{"formula": "Pt1 Sr1 Zn6", "sg": "#123", "xc": "r2SCAN", "wavelength at the reflectance minimum [nm]": 450, "reflectance at the local minimum of the reflection spectrum [%]": 62}
{"formula": "Tl2Cu2GeTe4", "sg": "Fmm2", "xc": "r²SCAN+rVV10", "wavelength at the reflectance minimum [nm]": 500, "reflectance at the local minimum of the reflection spectrum [%]": 39}
{"formula": "Mg3WPd12", "sg": "P4/mmm", "xc": "r2SCAN", "wavelength at the reflectance minimum [nm]": 520, "reflectance at the local minimum of the reflection spectrum [%]": 56}
{"formula": "Sn1 Ti1 Zr1", "sg": "#129", "xc": "r2SCAN", "wavelength at the reflectance minimum [nm]": 500, "reflectance at the local minimum of the reflection spectrum [%]": 48}
{"formula": "La4 O4 P3", "sg": "#38", "xc": "r2SCAN", "wavelength at the reflectance minimum [nm]": 620, "reflectance at the local minimum of the reflection spectrum [%]": 17}
{"formula": "Al1 Fe1 Rh2", "sg": "#123", "xc": "r2SCAN", "wavelength at the reflectance minimum [nm]": 600, "reflectance at the local minimum of the reflection spectrum [%]": 49}
{"formula": "Ru3 Ta2", "sg": "#139", "xc": "r2SCAN", "wavelength at the reflectance minimum [nm]": 470, "reflectance at the local minimum of the reflection spectrum [%]": 53}
{"formula": "Au1 S2 Sn1", "sg": "#166", "xc": "r²SCAN+rVV10", "wavelength at the reflectance minimum [nm]": 470, "reflectance at the local minimum of the reflection spectrum [%]": 23}
{"formula": "Ir5 Ti1 Y4", "sg": "#123", "xc": "r2SCAN", "wavelength at the reflectance minimum [nm]": 420, "reflectance at the local minimum of the reflection spectrum [%]": 41}
{"formula": "ordered Mo2In0.5Ga0.5C", "sg": "#187", "xc": "r2SCAN", "wavelength at the reflectance minimum [nm]": 550, "reflectance at the local minimum of the reflection spectrum [%]": 41}
{"formula": "C2 Hf3", "sg": "#166", "xc": "r2SCAN", "wavelength at the reflectance minimum [nm]": 740, "reflectance at the local minimum of the reflection spectrum [%]": 40}
{"formula": "Ca1 N6 Sc2 Zr3", "sg": "#12", "xc": "r2SCAN", "wavelength at the reflectance minimum [nm]": 590, "reflectance at the local minimum of the reflection spectrum [%]": 2}